## Ni3Be2Si (space group P-3m1)
r2SCAN+rVV10 results
bulk modulus: 212 GPa

## Hf5C4N (space group R-3m)
DFT-r2SCAN results
bulk modulus: 251 GPa

## ε1-copper germanide (space group Pmmn)
DFT-r2SCAN results
bulk modulus: 144 GPa

## Ti$_4$NbIn$_3$ (space group I4/mmm)
DFT-r2SCAN results
bulk modulus: 117 GPa

## Ba3LaO4 (space group C2/m)
DFT-r2SCAN results
bulk modulus: 84 GPa

## Sr$_5$ZnTl$_4$ (space group P4/mmm)
DFT-r2SCAN results
bulk modulus: 30 GPa

## Ce$_3$VO$_6$ (space group P2$_1$/c)
r2SCAN+U results
bulk modulus: 143 GPa

## dimorphite (As4S3) (space group Pnma)
r2SCAN+rVV10 results
bulk modulus: 12 GPa
measured: bulk modulus 17 GPa (dimorphite, isothermal, static compression)

## ScNi$_4$In (space group F$\bar{4}$3m)
DFT-r2SCAN results
bulk modulus: 164 GPa

## Sc$_3$InO (space group Pm$\bar{3}$m)
r2SCAN+rVV10 results
bulk modulus: 109 GPa

## Sc$_8$As$_4$S$_3$ (space group C2/m)
DFT-r2SCAN results
bulk modulus: 88 GPa

## MgHgTe$_2$ (space group R3m)
r2SCAN+rVV10 results
bulk modulus: 41 GPa